Computed values

Crystal; System; Theory; Remark; Lattice contribution to thermal conductivity at 300 K including boundary scattering with L_b = 20 nm [W/(m K)]; Lattice contribution to thermal conductivity at 300 K including boundary scattering with L_b = 100 nm [W/(m K)]; Lattice contribution to thermal conductivity at 300 K including boundary scattering with L_b = 1000 nm [W/(m K)]
zincblende SiC; Ba incorporated on the Si sublattice (BaSi), defect conc. 1E20/cm3, q = +2, 4 unpaired e⁻, excl. free-carrier scattering; PBEsol (partly with r2SCAN force constants) + T-matrix and Boltzmann transport; "the same calculation in r2SCAN missed its lab check on dopants that give free carriers; the defect's scattering is probably a little low; leaves out scattering by the defect's spin or reorientation; may not be converged in the phonon mesh"; 28.0; 59.2; 91.8